Calculated properties

* Al$_2$B$_2$P$_3$N (space group Fmm2): PBEsol average nearest-neighbor distance around P (CN = 4) 2.180 Å